Compound, Space group, Case, Theory, Result
TlPbNpCl6, P-31c, 237Np Mössbauer spectrum, DFT-r2SCAN, "δ_IS (Np, rel. to NpAl₂) 28 mm/s"
Tl₄Sc₃NpTe₈, "R3̄m, No. 166", 237Np Mössbauer resonance, r2SCAN+rVV10, "δ_IS (Np, rel. to NpAl₂) 21 mm/s"
NpH₂Br₆, "Pnnm, No. 58", 237Np Mössbauer resonance, r2SCAN+rVV10, "δ_IS (Np, rel. to NpAl₂) -1 mm/s"
NpPd₂Ge₂, "I4/mmm, No. 139", 237Np Mössbauer resonance, DFT-r2SCAN, "δ_IS (Np, rel. to NpAl₂) 22 mm/s"
Na₃NpV₂S₆, "C2/m, No. 12", 237Np Mössbauer resonance, DFT-r2SCAN, "δ_IS (Np, rel. to NpAl₂) -2 mm/s"
HgNpSnBr₆, "P312, No. 149", 237Np Mössbauer resonance, r2SCAN+rVV10, "δ_IS (Np, rel. to NpAl₂) 1 mm/s"
Cs₂NpPu₂S₆, "C2/m, No. 12", 237Np Mössbauer resonance, r2SCAN+rVV10, "δ_IS (Np, rel. to NpAl₂) 0.00 mm/s"
UNpO₄, "R3̄m, No. 166", 237Np Mössbauer resonance, DFT-r2SCAN, "δ_IS (Np, rel. to NpAl₂) -1 mm/s"
NpSe₂Br₂, "C2/m, No. 12", 237Np Mössbauer resonance, r2SCAN+rVV10, "δ_IS (Np, rel. to NpAl₂) 10 mm/s"
PbFeNpO₆, "P3̄1c, No. 163", 237Np Mössbauer resonance, DFT-r2SCAN, "δ_IS (Np, rel. to NpAl₂) -79 mm/s"
Np₂H₂SeS, "P3̄m1, No. 164", 237Np Mössbauer resonance, DFT-r2SCAN, "δ_IS (Np, rel. to NpAl₂) 26 mm/s"
neptunium dihydride, "Fm3̄m, No. 225", 237Np Mössbauer resonance, DFT-r2SCAN, "δ_IS (Np, rel. to NpAl₂) 13 mm/s"
Tl4YNp3S8, R-3m, 237Np Mössbauer spectrum, r2SCAN+rVV10, "δ_IS (Np, rel. to NpAl₂) 20 mm/s"
Np(BF₄)₃, "P6₃/m, No. 176", 237Np Mössbauer resonance, DFT-r2SCAN, "δ_IS (Np, rel. to NpAl₂) 41 mm/s"
Rb3YNp2Te6, C2/m, 237Np Mössbauer spectrum, r2SCAN+rVV10, "δ_IS (Np, rel. to NpAl₂) 25 mm/s"
NaBaNpBr₆, "P3̄1c, No. 163", 237Np Mössbauer resonance, DFT-r2SCAN, "δ_IS (Np, rel. to NpAl₂) 29 mm/s"
NpHO, "R3̄m, No. 166", 237Np Mössbauer resonance, DFT-r2SCAN, "δ_IS (Np, rel. to NpAl₂) 19 mm/s"
K₂MgNp₂Se₆, "C2/m, No. 12", 237Np Mössbauer resonance, r2SCAN+rVV10, "δ_IS (Np, rel. to NpAl₂) -2 mm/s"
UNpIr6, P4/mmm, 237Np Mössbauer spectrum, DFT-r2SCAN, "δ_IS (Np, rel. to NpAl₂) -27 mm/s"
Li₅NpO₆, "C2/m, No. 12", 237Np Mössbauer resonance, DFT-r2SCAN, "δ_IS (Np, rel. to NpAl₂) -85 mm/s; Np quadrupole interaction eQV_zz 36.76 mm/s; V_zz at the Np nucleus 18.8 ×10²¹ V/m²; EFG asymmetry parameter η at the Np site 0.24"
BaNp₂F₈, "C2/m, No. 12", 237Np Mössbauer resonance, DFT-r2SCAN, "δ_IS (Np, rel. to NpAl₂) 37 mm/s"
RbPbNpO6, Imma, 237Np Mössbauer spectrum, DFT-r2SCAN, "δ_IS (Np, rel. to NpAl₂) -82 mm/s; Np quadrupole interaction eQV_zz -75.75 mm/s; V_zz at the Np nucleus -38.7 ×10²¹ V/m²; EFG asymmetry parameter η at the Np site 0.18"
CaNpZrO₆, "P3̄1c, No. 163", 237Np Mössbauer resonance, DFT-r2SCAN, "δ_IS (Np, rel. to NpAl₂) -60 mm/s"
Tl₃Cr₂NpSe₆, "C2/m, No. 12", 237Np Mössbauer resonance, r2SCAN+rVV10, "δ_IS (Np, rel. to NpAl₂) 12 mm/s"